Computed values

HSE12s gives V2W3C2N3 in P3m1 a DOS near E$_{F}$ (about ±0.4 eV) of 0.159 states/eV per atom.